Calculated properties

| Crystal | Space group | System | Functional | Remark | Result |
|---|---|---|---|---|---|
| In6N5As | P31m | - | GAM | without LO-TO splitting | maximum zone-center phonon frequency (no LO-TO splitting) 512 1/cm |
| cubic Laves phase NbCr$_2$ | - | ε_[110] = -2.4%, uniaxial | TASK | - | N(E) within ~0.2 eV of E$_F$ 0.928 states/eV per atom |
| ordered Cd$_{0.75}$Hg$_{0.25}$S$_{0.75}$Te$_{0.25}$ | R3m | - | WC | doubtful: it includes the strain energy of another functional's geometry | formation energy per atom -0.44 eV atom⁻¹ |
| IrRhPt$_{10}$ | I4/mmm | (001) biaxial strain, ε$_∥$ = +3%, ε$_⊥$ = 0 | r2SCAN | - | mean nearest-neighbour (NN) spacing 2.800 Å; shortest Rh–X distance (X in the first shell) 2.757 Å; longest Rh bond length in the first coordination shell 2.853 Å |
| ordered In$_{0.2}$Ga$_{0.8}$P$_{0.4}$Sb$_{0.6}$ | R3m | - | PBEsol | - | mean atomic volume 26.1 Å3/atom |
| GeSi2 | I41/amd | +1% uniaxial strain along [100] | PBEsol | - | mean atomic volume 21.0 Å3/atom |
| ordered Mg$_{0.8}$Hg$_{0.2}$Se$_{0.4}$Te$_{0.6}$ | Imm2 | - | HSEsol | without LO-TO splitting | maximum zone-center phonon frequency (no LO-TO splitting) 301 1/cm |
| ScLa$_2$Y | I-4m2 | - | mBEEF | - | theoretical electronic band gap 0.00 eV |
| Zn$_2$GeO$_4$ | Imma | keeping the Zn$_2$ZrO$_4$ lattice | HSE06 | - | softest optical mode frequency at q = 0 (negative if unstable) -51.58 1/cm |
| PbTa$_2$O$_6$ | C2/m | - | PBEsol | - | average distance from the Ta site to its 5 nearest neighbors 1.977 Å |
| ZrPd2In | P63/mmc | - | PET-OMAD-S (machine-learned potential) | - | mean atomic volume 18.2 Å3/atom |
| ordered Ga$_{0.25}$Al$_{0.75}$N | R-3m | -3% (0001) biaxial strain | PET-MAD-S 1.6 (machine-learned potential) | - | mean atomic volume 8.1 Å3/atom |